Compound  System  Theory  Remark  Arrhenius activation energy of molecular desorption (250 °C) [eV]  Log10 of the rate constant of molecular desorption in s⁻¹ (150 °C)  Log10 of the rate constant of molecular desorption in s⁻¹ (250 °C)  Log10 of the rate constant of molecular desorption in s⁻¹ (350 °C)
amorphous SiO2 surface bearing 4.1 OH groups per nm²  HfCl4 adsorbed on a full inhibitor layer of 1,2,4-triazole (bound by triazole + OH* → C2H2N3* + H2O; 3.4 per nm²), less one molecule per cell,, in-plane cell area 1.45 nm²  transition-state theory on optB88-vdW//r2SCAN+rVV10  not checked against measurements; one patch of a glass that a learned potential made; the slab has a lower form; with estimated vibrations  1.63  -0.8  2.9  5.4